Computed values

We ran DFT (LDA) on the (100) surface of RhPd3 [I4/mmm] (5.8 Å film) and found that its spin polarisation of the electronic states near the Fermi level is -0.04 % and its largest local spin magnetic moment μ_spin is 0.105 μB.
We ran DFT-HSE06 on a neutral Co-on-Ni antisite in ZrCoNiZn [F-43m] (32-atom cell) and found that its spin polarisation of the electronic states near the Fermi level is 39.35 % and its largest local spin magnetic moment μ_spin is 1.533 μB.
We ran HSE12s on a substitutional Ti impurity at the Zr site (6-fold site) in Zr10FeSb5 [C2] (1-in-20 replacement) (remark: doubtful: the cells may be in different spin or electronic states, so their differences needn't come from the stated change) and found that its spin polarisation of the electronic states near the Fermi level is -2.57 % and its net spin magnetic moment per cell is 5.932 μB.
When a substitutional Fe impurity at the Ru site (site 2 of 2) in Mg3RuO6 [R-3] (1-in-4 replacement) is calculated with DFT-HSE06, the spin polarisation of the electronic states near the Fermi level is 66.73 %, the net spin magnetic moment per cell is 8 μB and the largest local spin magnetic moment μ_spin is 2.885 μB.
We ran rVV10 on Mn2Ga2Se5 [P-3m1] (remark: not the ground state; doubtful) and found that its spin polarisation of the electronic states near the Fermi level is -0.22 %.
When a neutral In-on-Fe antisite in NbFe2In [Fm-3m] (supercell size: 32 atoms) is calculated with DFT-r2SCAN, the spin polarisation of the electronic states near the Fermi level is -51.02 %, the net spin magnetic moment per cell is 26.68 μB and the largest local spin magnetic moment μ_spin is 2.279 μB.
We ran DFT-PBEsol on Hf5Fe4Ga [P4/mmm] (remark: doubtful) and found that its spin polarisation of the electronic states near the Fermi level is 50.87 %.
When the (001) face of Ir6CoGa5 [Immm] (t_film = 6.4 Å) is calculated with DFT (LDA), the spin polarisation of the electronic states near the Fermi level is -30.21 %.
When a substitutional Ge impurity at the vanadium site in Cu3V2O8 [P-1] (1-in-4 replacement) is calculated with DFT-PBEsol (remark: doubtful: the cells may be in different spin or electronic states, so their differences needn't come from the stated change), the spin polarisation of the electronic states near the Fermi level is -6.42 % and the largest local spin magnetic moment μ_spin is 0.542 μB.
We ran optPBE-vdW on Heusler NbCo2Al (remark: doubtful: the average over energy may be far from the value at the Fermi level itself, and can even change the other way) and found that its spin polarisation of the electronic states near the Fermi level is 21.31 %.
We ran DFT-r2SCAN on a substitutional In impurity at the Al site (site 2 of 2) in VFe4Al3 [P4/mmm] (1-in-12 replacement) (remark: doubtful: the average over energy may be far from the value at the Fermi level itself, and can even change the other way) and found that its spin polarisation of the electronic states near the Fermi level is -23.07 %.
We ran DFT-PBEsol on a (001) film of FeCoNi (around 11 Å in thickness, indices relative to the ordered structure's axes, outermost Fe exchanged for Al) and found that its spin polarisation of the electronic states near the Fermi level is -48.09 % and its largest local spin magnetic moment μ_spin is 2.450 μB.
We ran DFT-HSE06 on a (100) film of RuRh8 (parent-cubic {110} orientation, thickness of about 8 Å, with replacement of the outermost rhodium by cobalt) and found that its spin polarisation of the electronic states near the Fermi level is -18.94 % and its largest local spin magnetic moment μ_spin is 2.482 μB.
When the (110) face of Mg4MnPd5 [P4/mmm] (t_film = 8.5 Å) is calculated with r²SCAN+rVV10 (remark: not the ground state), the spin polarisation of the electronic states near the Fermi level is -9.90 % and the largest local spin magnetic moment μ_spin is 4.414 μB.
We ran DFT-r2SCAN on Ba3Fe2InO9 [P-3m1] (remark: doubtful) and found that its spin polarisation of the electronic states near the Fermi level is 52.43 %.
When a neutral Cu vacancy (3-fold site) in Cu8O7 [I-4m2] (30-atom cell) is calculated with DFT-r2SCAN (remark: doubtful), the spin polarisation of the electronic states near the Fermi level is 2.95 % and the net spin magnetic moment per cell is 10.45 μB.
We ran DFT-PBEsol on the (101) surface of CrPt [P4/mmm] (8.7 Å film) (remark: not the ground state; doubtful: the cells may be in different spin or electronic states, so their differences needn't come from the stated change) and found that its spin polarisation of the electronic states near the Fermi level is 9.37 % and its largest local spin magnetic moment μ_spin is 2.374 μB.
When a substitutional Mn impurity at the Ta site (8-fold site) in Ta3Ru4Al [R-3m] (1-in-12 replacement) is calculated with r²SCAN+rVV10 (remark: doubtful), the spin polarisation of the electronic states near the Fermi level is 8.64 % and the net spin magnetic moment per cell is 4.504 μB.
We ran HISS on a substitutional Au impurity at the Pt site in Pt2Ni3Cu5 [P-6m2] (doped with 25% gold) (remark: doubtful) and found that its spin polarisation of the electronic states near the Fermi level is 11.10 %.
When the (110) face of Ru2CoCuAl2 [P4/mmm] (t_film = 6.1 Å) is calculated with DFT-r2SCAN, the spin polarisation of the electronic states near the Fermi level is -34.56 % and the largest local spin magnetic moment μ_spin is 1.167 μB.
When a substitutional Sn impurity at the Al site in VMnFeAl [F-43m] (1-in-8 replacement) is calculated with DFT-r2SCAN (remark: doubtful: the cells may be in different spin or electronic states, so their differences needn't come from the stated change), the spin polarisation of the electronic states near the Fermi level is -76.73 % and the largest local spin magnetic moment μ_spin is 1.584 μB.
When the (100) face of MoCr3Rh4 [I4/mmm] (t_film = 3.7 Å) is calculated with DFT (LDA) (remark: not the ground state; doubtful: the run may have ended in a false, metastable or unconverged electronic or spin state), the spin polarisation of the electronic states near the Fermi level is 34.55 %.
When ScZrCo2 [Fm-3m] is calculated with DFT-HSE06, the spin polarisation of the electronic states near the Fermi level is 28.56 %.
When a neutral Pt-on-Fe antisite in Sc2FePt [Fm-3m] (32-atom cell) is calculated with DFT-HSE06, the spin polarisation of the electronic states near the Fermi level is -17.33 % and the largest local spin magnetic moment μ_spin is 1.956 μB.
We ran DFT-HSE06 on the (100) face of Fe2Co2Al7 [C2/m] (t_film = 8.9 Å) (remark: doubtful) and found that its spin polarisation of the electronic states near the Fermi level is 24.13 %.
We ran BEEF-vdW on LaY2Fe9 [R-3m] and found that its spin polarisation of the electronic states near the Fermi level is -48.20 % and its largest local spin magnetic moment μ_spin is 2.428 μB.
When YbNiSb [F-43m] is calculated with DFT-PBEsol, the spin polarisation of the electronic states near the Fermi level is -28.42 % and the largest local spin magnetic moment μ_spin is 0.280 μB.
We ran DFT-PBEsol on the (110) surface of Fe7Ga3 [C2/m] (10.5 Å film) (remark: doubtful) and found that its spin polarisation of the electronic states near the Fermi level is -41.92 %.
When a substitutional vanadium impurity at the Ti site in TiPd2Zn [I4/mmm] (1-in-8 replacement) is calculated with DFT-r2SCAN, the spin polarisation of the electronic states near the Fermi level is 6.84 %, the net spin magnetic moment per cell is 2.104 μB and the largest local spin magnetic moment μ_spin is 2.174 μB.
We ran OFR2 on a neutral Cu vacancy defect (site 2 of 2) in Ni3Cu4 [I4/mmm] (supercell size: 35 atoms) (remark: doubtful) and found that its spin polarisation of the electronic states near the Fermi level is -31.36 % and its net spin magnetic moment per cell is 5.404 μB.
When SrMoF6 [R-3] is calculated with DFT-r2SCAN, the spin polarisation of the electronic states near the Fermi level is 100 % and the largest local spin magnetic moment μ_spin is 1.296 μB.
We ran r²SCAN+D3(BJ) on a neutral V-on-Au antisite (site 2 of 5) in VPd3Au12 [P4/mmm] (32-atom cell) and found that its spin polarisation of the electronic states near the Fermi level is 26.27 %, its net spin magnetic moment per cell is 8.92 μB and its largest local spin magnetic moment μ_spin is 2.608 μB.